Nb2MoAu (space group Fm-3m, no. 225) by r²SCAN -> volume 17 Å³ per atom